Computed values

CoCuNiSn (Pm, No. 6) ((2,2) superlattice) was studied in PBEsol, where its density of states N(E) averaged over approximately E_F ± 0.4 eV equals 0.857 states/eV per atom, its spin polarization near E_F equals -8.78 % and its max. atomic spin moment m_s equals 0.700 μ_B.
Within PET-OMAD-S (machine-learned potential), BLaNRh (P4/nmm, No. 129) is found to have a mean atomic volume of 14 A^3/atom.
Within LDA, FScSe (P4/nmm, No. 129) (remark: doubtful: it includes the strain energy of another functional's geometry) is found to have a heat of formation of -2.9 eV per atom.
Br3I3Rb2Zr (R3m, No. 160) ((1,1) superlattice) was studied in HSE06, where its harmonic mean of the directional hole effective masses equals 0.814 m₀.
Within r2SCAN, CdHgSe2Sn2 (Pccm, No. 49) ((1,1) superlattice) (remark: doubtful) is found to have a n at 589 nm of 3.725.
Within SevenNet-l3i5 (machine-learned potential), MoWB4 (R-3m) (2 + 2 superlattice) is found to have a G_Hill of 127.7 GPa, a Hill-averaged Young's modulus of 339.1 GPa, a stiffness matrix element C11 of 481.2 GPa, a stiffness matrix element C12 of 234.6 GPa, a stiffness matrix element C13 of 232.9 GPa and a stiffness matrix element C33 of 612.8 GPa.
Sc2Os3Co (R-3m) was studied in HSE06, where its mean atomic volume equals 16 A^3/atom.
Within r2SCAN, AuLaO2 (P63/mmc, No. 194) is found to have an average electron effective mass of 0.49 m₀.